Simulation summary

In experiments on GdPb3 (Pm-3m), the formation enthalpy is -42.88 kcal/mol, or -0.4649 eV/atom (AuCu3 type, 298 K, DTA). When GdPb3 in Pm-3m is calculated with r2SCAN+rVV10, the ΔH_f is -0.40 eV/atom. We ran r2SCANh on NdAgTe2 in P-421m and found that its ΔH_f is -1.18 eV/atom. We ran r2SCANh on Mg2Si2As3P in C2 and found that its ΔH_f is -0.46 eV/atom. We ran DFT-r2SCAN on Hf2ZrN4 in Cmcm and found that its ΔH_f is -1.86 eV/atom. When BaCuSn2 in Cmcm is calculated with DFT (LDA), the ΔH_f is -0.50 eV/atom. When Li3Bi5(PO4)6 in P1 is calculated with r2SCAN+rVV10, the ΔH_f is -2.19 eV/atom. We ran DFT-r2SCAN on HfAl2 in Fd-3m and found that its ΔH_f is -0.51 eV/atom. When GdNi2O4 in Fd-3m is calculated with r2SCAN+U, the ΔH_f is -1.91 eV/atom.